Ti6Fe5Ni in Cmmm / r2SCAN / mean Bader atomic volume of titanium: 9.9 Å3 / mean Bader atomic volume of iron: 16.5 Å3 / mean Bader atomic volume of nickel: 16.7 Å3
Mo4GaSiC2 in P-6m2 / r2SCAN / principal component of the electric field gradient at the gallium site: -13.2 ×10²¹ V/m² / asymmetry parameter of the electric field gradient at Ga: 0.00 / magnitude of the Ga quadrupole coupling constant: 54.4 MHz / highest nuclear quadrupole resonance frequency of gallium: 27.2 MHz / principal component of the electric field gradient at the silicon site: -5.32 ×10²¹ V/m² / asymmetry parameter of the electric field gradient at Si: 0.00
Cu2Cr3TaS8 in Pmna / r2SCAN / volume per atom: 17.5 A^3/atom
K2Hg2(SO3)Cl4 in P21/m / r2SCAN / shear modulus of elasticity: 7.9 GPa / Young's modulus: 21.1 GPa / Poisson ratio: 0.34 / D_calc: 4.21 g/cm^3 / bulk modulus (K): 21.9 GPa / universal anisotropy index A^U: 0.75
Sr2IrAuC in P4/mmm / r2SCAN / incompressibility: 74 GPa
La2Cu3InAl4 in P-4m2 / r2SCAN / Drude plasma frequency: 4.47 eV / square root of the mean-square Fermi velocity: 6.21 ×10⁵ m/s / figure of merit ρ0λ: 16.0 ×10⁻¹⁶ Ω m² / minimum plasma frequency: 3.30 eV / maximum plasma frequency: 4.96 eV / product of bulk resistivity and mean free path (ρ0λ) along the optimal axis: 13.1 ×10⁻¹⁶ Ω m²
La2Ni7Al12 in P-6 / r2SCAN / ε′(633 nm): 2.8 / ε″(633 nm): 20
Ca2YWO6 in C2/m / r²SCAN+U shifted to the HSE06 gap / refractive index in the long-wavelength limit: 2.11 / ε∞: 4.45 / index of refraction at 589 nm: 2.19 / Δn (long-wavelength limit): 0.048 / birefringence at 589 nm: 0.060 / photon energy hν at the 1 per micron onset of direct absorption: 2.51 eV
MnNi14Al in P4/mmm / r2SCAN / magnitude of the Al quadrupole coupling constant: 0.411 MHz / highest nuclear quadrupole resonance frequency of aluminum: 0.123 MHz
ErPaMoO6 in P42nm / r2SCAN / magnitude of the Mo spin magnetic moment with spin-orbit coupling, excluding 4f moments: 1.04 μ_B / net non-4f spin moment including spin–orbit interaction: 1.99 μB per formula unit
Gd2YMg3Rh2Cu in Amm2 / r2SCAN / Rh 4d electron count per atom (filled states): 8.6 / EF-referenced center of mass of the occupied Rh 4d partial DOS: -2.32 eV / Cu 3d electron count per atom (filled states): 9.8 / EF-referenced center of mass of the occupied Cu 3d partial DOS: -3.31 eV
Cs2La2PaS6 in C2/m / r²SCAN+rVV10 / ΔE_hull: 32 meV per atom / energy of cohesion: 5.32 eV/atom / D_calc: 4.27 g/cm^3 / formation energy with SOC: -2.111 eV/atom
Rb2TaNiS4 in Fddd / r²SCAN+rVV10 / mean Bader atomic volume of rubidium: 28.4 Å3 / mean Bader atomic volume of nickel: 13.4 Å3 / mean Bader atomic volume of tantalum: 14.3 Å3 / mean Bader atomic volume of sulfur: 33.3 Å3
Gd6MgSi2S14 in P3 / r2SCAN / CBM effective mass: 1.60 mₑ
NaCuPuS3 in Cmcm / r2SCAN / magnetization M: 0.67 μB/atom
FeAu in P4/mmm / r2SCAN / Fe 3d electron count per atom (filled states): 6.6 / EF-referenced center of mass of the occupied Fe 3d partial DOS: -3.07 eV / Au 5d electron count per atom (filled states): 9.7 / EF-referenced center of mass of the occupied Au 5d partial DOS: -5.22 eV
Ti4Ru5In in P4/mmm / r2SCAN / principal component of the electric field gradient at the indium site: -3.27 ×10²¹ V/m² / asymmetry parameter of the electric field gradient at In: 0.00 / magnitude of the In quadrupole coupling constant: 60.9 MHz / highest nuclear quadrupole resonance frequency of indium: 10.2 MHz
HfTaMnFe in P4mm / r2SCAN / mean Bader atomic volume of hafnium: 13.7 Å3 / mean Bader atomic volume of tantalum: 14.8 Å3 / mean Bader atomic volume of manganese: 15.0 Å3 / mean Bader atomic volume of iron: 15.5 Å3
MgZn4Te5 in P3m1 / r²SCAN+rVV10 / CBM effective mass: 0.15 mₑ
Ca3Ag2Ga9 in Immm / r2SCAN / E_form: -0.43 eV/atom
WNi4Ru in F-43m / r2SCAN / E_form: -0.01 eV/atom
Sc4FeGa in P-1 / r2SCAN / magnetization M: 0.00 μB/atom
Nb5CrRu4 in P4/mmm / r2SCAN / single-crystal elastic constant C11: 393 GPa / single-crystal elastic constant C12: 151 GPa / single-crystal elastic constant C13: 170 GPa / single-crystal elastic constant C33: 335 GPa / single-crystal elastic constant C44: 66.3 GPa / single-crystal elastic constant C66: 68.1 GPa
ordered W0.8125Mo0.1875 in Amm2 / r2SCAN / resistivity × MFP, worst axis: 10.1 ×10⁻¹⁶ Ω m²
Ba3CoON2 in P4/mmm / r2SCAN / K/G: 2.14 / vl: 4.37 km/s / vt: 2.35 km/s / average speed of sound: 2.62 km/s / Debye temp.: 279 K / minimum lattice contribution to the thermal conductivity: 0.65 W m-1 K-1
YHfNi2Al4 in Amm2 / r2SCAN / Al 3p electron count per atom (filled states): 2.3 / EF-referenced center of mass of the occupied Al 3p partial DOS: -3.17 eV
BiU3O4 in P4/mmm / r²SCAN+U / E_form: -2.88 eV/atom
NbMoSi in P-62m / r2SCAN / magnitude of the Mo quadrupole coupling constant: 2.29 MHz / highest nuclear quadrupole resonance frequency of molybdenum: 0.609 MHz
Y2Ni4Sn3 in Cmce / r2SCAN / spectral reflectance R(λ) at 450 nm: 45 % / spectral reflectance R(λ) at 550 nm: 46 % / spectral reflectance R(λ) at 633 nm: 49 % / spectral reflectance R(λ) at 650 nm: 50 %
NbPt5 in Cmmm / r2SCAN / principal component of the electric field gradient at the niobium site: -1.92 ×10²¹ V/m² / asymmetry parameter of the electric field gradient at Nb: 0.32 / magnitude of the Nb quadrupole coupling constant: 14.9 MHz / highest nuclear quadrupole resonance frequency of niobium: 2.46 MHz
Cs3GeAsSe5 in P21/c / HSE06 / calculated Eg: 2.74 eV
PtIn3Ga3Ge2 in P-62m / r2SCAN / Drude plasma frequency: 5.83 eV / square root of the mean-square Fermi velocity: 8.26 ×10⁵ m/s / figure of merit ρ0λ: 12.8 ×10⁻¹⁶ Ω m² / minimum plasma frequency: 5.45 eV / maximum plasma frequency: 6.53 eV / product of bulk resistivity and mean free path (ρ0λ) along the optimal axis: 11.0 ×10⁻¹⁶ Ω m²